Computed values

HSEsol gives Cs2VI3F [Immm] a magnetization M of 0.43 μB per atom.